{"compound": "Ag2ZnSnSe3Te", "space_group": "Cm", "method": "HSE12", "volume [Å³/atom]": 27.8}
{"compound": "Mg2HfZrRh2Ga2", "space_group": "P-4m2, #115", "method": "PET-OMat-S (machine-learned potential)", "shear modulus (Hill average) [GPa]": 36.99, "Young's modulus (Hill average) [GPa]": 100.3, "elastic constant C11 [GPa]": 182.3, "elastic constant C12 [GPa]": 55.84, "elastic constant C13 [GPa]": 105.8, "elastic constant C33 [GPa]": 144.8}
{"compound": "Sc4NiAu2Ga", "space_group": "R-3m", "method": "AM05", "density of states within about 0.2 eV of the Fermi level [states/eV per atom]": 0.713}
{"compound": "AgGaP2Se6", "space_group": "P-31c", "system": "+0.5% biaxial strain in the (0001) plane", "method": "r2SCAN+D3(BJ)", "electron effective mass [m_e]": 0.22}
{"compound": "ZnIn5", "space_group": "Cmmm, #65", "method": "HSE", "calculated band gap [eV]": 0.00}
{"compound": "Au3Cu2", "space_group": "P-3m1", "system": "+3.6% uniaxial strain along [11-20]", "method": "HSE", "density of states within about 0.2 eV of the Fermi level [states/eV per atom]": 0.232}
{"compound": "Cs4BiAsO5", "space_group": "Cm, #8", "method": "DD-RSH-CAM", "calculated band gap [eV]": 4.96}
{"compound": "RuTaO4", "space_group": "P2/c", "method": "GGA-PBEsol", "density of states within about 0.4 eV of the Fermi level [states/eV per atom]": 0.461, "spin polarisation near the Fermi level [%]": -47.35, "largest spin moment on one atom [μB]": 0.666}